Computed values

According to r2SCAN + spin-orbit coupling, AgMn(PO4)2 [C2/m] has an orbital magnetic moment of silver with spins along [1 0 0.46] of 0.013 μ_B, an orbital magnetic moment of manganese with spins along [1 0 0.46] of -0.017 μ_B, an orbital magnetic moment of silver with spins along [−0.30 0 1] of 0.110 μ_B and an orbital magnetic moment of manganese with spins along [−0.30 0 1] of -0.018 μ_B.
According to r2SCAN, NiCuAuZn [Pmmm] has an EFG tensor eigenvalue Vzz for Ni of -2.41 ×10²¹ V/m², a quadrupole asymmetry parameter for nickel of 0.76, an absolute value of the nuclear quadrupole coupling constant of nickel of 9.44 MHz, a max. NQR freq. (Ni) of 5.15 MHz, an EFG tensor eigenvalue Vzz for Cu of -2.52 ×10²¹ V/m² and a quadrupole asymmetry parameter for copper of 0.05.
According to r2SCAN+rVV10, Al2Si2O5(OH)4 [Cc] has a theoretical min. direct gap of 5.99 eV.
At the r2SCAN level, Cu4Pt2La3 [C2/m] shows an absorption cross section per particle volume (C_abs/V) for a small sphere immersed in water, 400 to 700 nm of 18 μm²/μm³ and an absorption cross section per particle volume (C_abs/V) for a small sphere immersed in water, 700 to 1350 nm of 6.5 μm²/μm³.
According to r2SCAN, osmium-189 Mössbauer spectra of OsSr2N4 [P21/m] has an Os Mössbauer isomer shift with respect to the ¹⁸⁹Ir source of -3.70 mm/s.
In experiments on NH4NaSO4·2H2O (P212121), the refractive index is 1.452 (lecontite, at 589 nm, middle principal value). According to r2SCAN+rVV10 shifted to the HSE06 gap, lecontite (NH4NaSO4·2H2O) has a static refractive index n(0) of 1.48, an electronic dielectric constant of 2.19, a real part of the complex refractive index at 589 nm of 1.49, a static electronic birefringence of 0.032, a refractive-index anisotropy at 589 nm of 0.033 and an Abbe number of 85.
At the r2SCAN+rVV10 level, Ti2CBr2 [R-3m] shows a Ti–C nearest-neighbor distance of 2.18 Å and a Ti–Br nearest-neighbor distance of 2.63 Å.
At the r2SCAN level, Ir3FeZr8 [C222] shows a net spin moment of 0.0 μ_B/atom.
According to r2SCAN+rVV10, PdNb2Se4S2 [C2/m] has a ⟨q_Bader⟩(Pd) of 0.11 e, a ⟨q_Bader⟩(Nb) of 1.79 e, a ⟨q_Bader⟩(Se) of -0.52 e and a ⟨q_Bader⟩(S) of -0.81 e.
At the r2SCAN level, ruthenium-99 Mössbauer spectra of Ru3Sc2Si4 [C2/c] shows a site-averaged isomer shift δIS (rel. to Ru metal) of -0.33 mm/s.
According to r2SCAN, Fr3YbF6 [R-3m] has a site-resolved magnetic moment (Yb) of 0.96 μ_B.
According to r2SCAN, Ac2YLaO6 [P21/c] has an Y–O nearest-neighbor distance of 2.25 Å, a La–O nearest-neighbor distance of 2.39 Å and an Ac–O nearest-neighbor distance of 2.47 Å.
At the r2SCAN+rVV10 level, Sn4SbTe7 [P-3m1] shows a DOS at the Fermi level (SOC included) of 0.45 per eV per atom.
At the HSE06 level, UNi2As2 [P4/nmm] shows a theoretical E_gap of 0.0 eV.
At the r2SCAN level, Ca4TiSn3Si4O20 [P-1] shows a B0 of 127 GPa.
According to r2SCAN, Sc4BiTeSe2 [P2/m] has a per-atom electron population of the occupied Bi(6s) states of 1.7, an occupied Bi 6s band center relative to the Fermi level of -11.44 eV, a per-atom electron population of the occupied Bi(6p) states of 4.0, an occupied Bi 6p band center relative to the Fermi level of -2.79 eV, a per-atom electron population of the occupied Sc(3d) states of 1.9 and an occupied Sc 3d band center relative to the Fermi level of -2.81 eV.